1. AlGaSb₂ (space group F4̄3m, no. 216): PET-OMat-S (machine-learned potential) K_0 48 GPa
2. Al₂HfO₆Sr (space group R32, no. 155), under an applied pressure of 16 GPa: DFT (r2SCAN) average volume per atom 9.5 A^3/atom